B11 TiAg [P4/nmm], Ta substituting for Ti, 1 in 16 by r2SCAN+SOC -> DOS within ~0.4 eV of E<sub>F</sub> 0.579 states/eV per atom
Ba2YbReO6 [Fm-3m], neutral O vacancy, 40-atom cell by PBEsol -> DOS within ~0.4 eV of E<sub>F</sub> 0.908 states/eV per atom
YFeC [P4<sub>2</sub>/mmc], Lu-on-Y substitution (LuY), substituted fraction x = 1/8 by r²SCAN -> DOS within ~0.4 eV of E<sub>F</sub> 0.637 states/eV per atom, spin polarisation near the Fermi level -44.04 %, net magnetic moment of the simulation cell (spin only) 12.88 μ_B, largest atomic spin magnetic moment 1.884 μ_B
W2N3 [Cm], Mo substituting for W (site 1 of 3), 1 in 12 by HSE12s (remark: doubtful: the average over energy may be far from the value at the Fermi level itself, and can even change the other way) -> DOS within ~0.4 eV of E<sub>F</sub> 0.041 states/eV per atom
Fe<sub>2</sub>AgS<sub>3</sub> [Cmce], Cd-on-Ag substitution (CdAg), substituted fraction x = 1/4 by HSE06 -> DOS within ~0.4 eV of E<sub>F</sub> 0.260 states/eV per atom
La<sub>4</sub>BiAsSe<sub>2</sub> [P2/m], Pb-on-Bi substitution (PbBi), Pb doping level: 25% by HSE06 -> DOS within ~0.4 eV of E<sub>F</sub> 0.335 states/eV per atom
Cu<sub>15</sub>In<sub>4</sub> [P4/mmm], Pb-on-In substitution (PbIn) (site 1 of 2), Pb doping level: 25% by rVV10 -> DOS within ~0.4 eV of E<sub>F</sub> 0.318 states/eV per atom
xifengite (Fe<sub>5</sub>Si<sub>3</sub>), Nb-on-Si substitution (NbSi), substituted fraction x = 1/12 by PBEsol -> DOS within ~0.4 eV of E<sub>F</sub> 0.864 states/eV per atom, spin polarisation near the Fermi level -32.85 %, net magnetic moment of the simulation cell (spin only) 27.55 μ_B, largest atomic spin magnetic moment 1.802 μ_B